Computed values

r2SCAN predicts that bixbyite In2O3 [Ia-3] has a ν of the strongest IR band of 358 cm^-1, an IIR of the strongest band of 1304 km/mol, a combined IR intensity of all vibrational modes of 3166 km/mol and a wavenumber of the highest-lying longitudinal polar phonon of 614 cm^-1. r2SCAN + spin-orbit coupling gives TbAuSn [P63mc] (remark: The undoped crystal's own electrons and holes change the coefficient by 10 μV/K or more up to 10²⁰ per cm³ at 300 K, up to 10²⁰ at 600 K and up to 10²⁰ at 900 K, and the second set's often at heavier doping and lower temperature too. Those values, of which some even have their sign reversed, hang on the overlap, and on giving electrons and holes the same relaxation time. r2SCAN can close a real gap. In the DFT code and without spin-orbit coupling, HSE06 gives these bands no gap) a ni(300 K) of 2.4e+20 per cm³, a ni(600 K) of 2.7e+20 per cm³ and a ni(900 K) of 3.2e+20 per cm³. r2SCAN+U gives barium strontium iron oxide (Ba₂Sr₂Fe₄O₁₁) [Cmmm] a vibrational contribution to the free energy at 50 K of 52 meV per atom, a vibrational contribution to the free energy at 100 K of 51 meV per atom, a vibrational contribution to the free energy at 200 K of 40 meV per atom, a vibrational contribution to the free energy at 298 K of 21 meV per atom, a vibrational contribution to the free energy at 600 K of -77 meV per atom and a vibrational contribution to the free energy at 1000 K of -265 meV per atom. r2SCAN gives Th [Fm-3m] a temperature coefficient of resistivity at room temperature of 0.34 % per K, a specific electrical resistance at 77 K of 2.8 μΩ·cm, a 8 nm wire resistivity at room temperature along the best of three axes of 21 μΩ·cm, a current-weighted carrier mean free path ℓ (300 K) of 6.0 nm, a Drude lifetime τD at room temperature of 7.4 fs and a Wiedemann–Franz estimate of κe at room temperature of 58 W m-1 K-1. r2SCAN gives AsPSiZn [I2₁2₁2₁] a vibrational contribution to the free energy at 50 K of 46 meV per atom, a vibrational contribution to the free energy at 100 K of 44 meV per atom, a vibrational contribution to the free energy at 200 K of 30 meV per atom, a vibrational contribution to the free energy at 298 K of 8 meV per atom, a vibrational contribution to the free energy at 600 K of -102 meV per atom and a vibrational contribution to the free energy at 1000 K of -305 meV per atom. PBEsol + spin-orbit coupling predicts that hafnium copper silicide (Hf₃Cu₄Si₂) [P-62m] has a λe-ph of 0.29, a proportion of the total e-ph coupling strength λ carried by the three lowest-lying branches of 20 %, a superconducting Tc of 0.00 K, a Tc (anisotropic) of 0.00 K, an electronic heat capacity coefficient renormalised by electron-phonon coupling of 11 mJ/(K² mol of formula units) and a N(EF) for both spins of 0.41 per eV per atom. r2SCAN + spin-orbit coupling gives lithium barium magnesium germanide (Li₂BaMg₂Ge₂) [R-3m] (remark: The undoped crystal's own electrons and holes change the coefficient by 10 μV/K or more up to 10²⁰ per cm³ at 300 K, up to 10²⁰ at 600 K and up to 10²⁰ at 900 K, and the second set's often at heavier doping and lower temperature too. Those values, of which some even have their sign reversed, hang on the overlap, and on giving electrons and holes the same relaxation time. r2SCAN can close a real gap. HSE06 gives these bands no gap) a Sa (undoped, 300 K) of -4 uV/K, a Sa (undoped, 600 K) of 2 uV/K, a Sa (undoped, 900 K) of 4 uV/K, a thermoelectric power of the undoped crystal parallel to the c axis at room temperature of -91 uV/K, a thermoelectric power of the undoped crystal parallel to the c axis at 600 K of -114 uV/K and a thermoelectric power of the undoped crystal parallel to the c axis at 900 K of -124 uV/K. HSE06 + spin-orbit coupling predicts that holes in α-ditantalum carbide has a thermoelectric power (TEP) at room temperature with doping of 1e+18 per cubic centimetre of -33 uV/K, a thermoelectric power (TEP) at room temperature with doping of 1e+19 per cubic centimetre of -33 uV/K, a thermoelectric power (TEP) at room temperature with doping of 1e+20 per cubic centimetre of -34 uV/K and a thermoelectric power (TEP) at room temperature with doping of 1e+21 per cubic centimetre of -38 uV/K.